Computed values

compound & space group & functional & remark & result \\
\hline
BaMoF7 & P21/m & r2SCAN+U & has imaginary modes & maximum imaginary frequency in the phonon spectrum (given as negative) -68 cm^-1; phonon cut-off frequency ν$_{max}$ 662 cm^-1; frequency of the highest longitudinal optical (LO) mode at the Γ point 662 cm^-1 \\
K$_{3}$As$_{2}$Br$_{9}$ & P6$_{3}$/m & r2SCAN+rVV10 & has imaginary modes & maximum imaginary frequency in the phonon spectrum (given as negative) -16 cm^-1; phonon cut-off frequency ν$_{max}$ 248 cm^-1; frequency of the highest longitudinal optical (LO) mode at the Γ point 247 cm^-1 \\
TiGeO$_{3}$ & I4/m & r2SCAN+U+rVV10 & has imaginary modes & maximum imaginary frequency in the phonon spectrum (given as negative) -177 cm^-1; phonon cut-off frequency ν$_{max}$ 859 cm^-1; frequency of the highest longitudinal optical (LO) mode at the Γ point 841 cm^-1 \\
K$_{3}$Y(PO$_{4}$)$_{2}$ & P$\bar{3}$m1 & r²SCAN & has imaginary modes & maximum imaginary frequency in the phonon spectrum (given as negative) -68 cm^-1; phonon cut-off frequency ν$_{max}$ 1215 cm^-1; frequency of the highest longitudinal optical (LO) mode at the Γ point 1215 cm^-1 \\
V$_{2}$O$_{5}$ & Pbam & r²SCAN & has imaginary modes & maximum imaginary frequency in the phonon spectrum (given as negative) -105 cm^-1; phonon cut-off frequency ν$_{max}$ 1051 cm^-1; frequency of the highest longitudinal optical (LO) mode at the Γ point 1051 cm^-1 \\
Sr$_{2}$NiZrO$_{6}$ & Fm$\bar{3}$m & r2SCAN+U & has imaginary modes & maximum imaginary frequency in the phonon spectrum (given as negative) -51 cm^-1; phonon cut-off frequency ν$_{max}$ 810 cm^-1 \\
K4V2O7 & C2/m & r²SCAN & has imaginary modes & maximum imaginary frequency in the phonon spectrum (given as negative) -50 cm^-1; phonon cut-off frequency ν$_{max}$ 954 cm^-1; frequency of the highest longitudinal optical (LO) mode at the Γ point 954 cm^-1 \\
CdSe$_{2}$O$_{5}$ & C2/c & r²SCAN & has imaginary modes & maximum imaginary frequency in the phonon spectrum (given as negative) -33 cm^-1; phonon cut-off frequency ν$_{max}$ 912 cm^-1; frequency of the highest longitudinal optical (LO) mode at the Γ point 912 cm^-1 \\
Sr3MoO6 & C2/m & r²SCAN & has imaginary modes & maximum imaginary frequency in the phonon spectrum (given as negative) -82 cm^-1; phonon cut-off frequency ν$_{max}$ 780 cm^-1 \\
TiS$_{2}$ & R$\bar{3}$m & r2SCAN+rVV10 & has imaginary modes & maximum imaginary frequency in the phonon spectrum (given as negative) -38 cm^-1 \\
FeF6 & C2/c & r2SCAN+U+rVV10 & has imaginary modes & maximum imaginary frequency in the phonon spectrum (given as negative) -54 cm^-1; phonon cut-off frequency ν$_{max}$ 1037 cm^-1 \\
GeNb(PO$_{4}$)$_{3}$ & R3c & r²SCAN & has imaginary modes & maximum imaginary frequency in the phonon spectrum (given as negative) -41 cm^-1; phonon cut-off frequency ν$_{max}$ 1289 cm^-1 \\
KGaH$_{3}$BP$_{2}$O$_{10}$ & C2/c & r²SCAN & has imaginary modes & maximum imaginary frequency in the phonon spectrum (given as negative) -478 cm^-1; phonon cut-off frequency ν$_{max}$ 3634 cm^-1; frequency of the highest longitudinal optical (LO) mode at the Γ point 3634 cm^-1 \\
AuCl & I4$_{1}$/amd & r2SCAN+rVV10 & has imaginary modes & maximum imaginary frequency in the phonon spectrum (given as negative) -18 cm^-1; phonon cut-off frequency ν$_{max}$ 331 cm^-1 \\
Li$_{2}$P$_{2}$S$_{6}$ & C2/m & r²SCAN & has imaginary modes & maximum imaginary frequency in the phonon spectrum (given as negative) -16 cm^-1; phonon cut-off frequency ν$_{max}$ 670 cm^-1; frequency of the highest longitudinal optical (LO) mode at the Γ point 670 cm^-1 \\
SrCuScTeS2 & Cmcm & r²SCAN & has imaginary modes & maximum imaginary frequency in the phonon spectrum (given as negative) -25 cm^-1; phonon cut-off frequency ν$_{max}$ 322 cm^-1; frequency of the highest longitudinal optical (LO) mode at the Γ point 322 cm^-1 \\